DFT results

formula & symmetry & theory & surface formation energy [J/m2] \\
\hline
Y2O2Se(105) & I4/mmm, tetragonal & r2SCAN+rVV10 & 1.11 \\